ωB97M-V/SMD//B3LYP-D4 gives the aqueous oxidation of the Si-As bond of SiH2(OH)-AsH2 (a cluster model of arsenic-doped silicon) by HO2⁻ (1 M etchant, +3 explicit H2O, multi-step oxidation) (remark: this method missed its lab check) an overall free-energy barrier ΔG‡ (25 °C, largest climb from the reactants or any earlier minimum) of 37.3 kJ/mol, a log10 of the pseudo-first-order Eyring rate constant per bond in s⁻¹ at 25 °C and 1 mol/L etchant of 6.3 and a decimal logarithm of the second-order Eyring rate coefficient per bond in dm³ mol⁻¹ s⁻¹ at 25 °C and infinite dilution of 8.1.

PBE0-D3(BJ)/SMD//B3LYP-D4 predicts that the aqueous cleavage of the Si-N bond of Si(CH2SiH3)(OH)2-NHSiH3 (a cluster model of SiCN) by HF with H3O⁺ (3 further explicit waters, etchant at 1 mol/L, its parts already together, associative path) (remark: this method missed its lab check; ωB97M-V's Si-N barriers are far below those from measured etch rates) has an overall free-energy barrier ΔG‡ (25 °C, largest climb from the reactants or any earlier minimum) of 28.0 kJ/mol and a log10(k<sub>Eyring</sub>/s⁻¹) per bond at 25 °C with 1 mol/L pre-associated etchant of 7.9.